Calculated properties

At the TASK level, Pb7 Se6 Te1 (R3m, No. 160) shows a me* of 0.56 mₑ.

According to HSE06 hybrid DFT, Al3 Ru1 Ta2 (R-3m, No. 166) has a lowest zone-center optical phonon frequency (negative if imaginary) of 91.63 1/cm.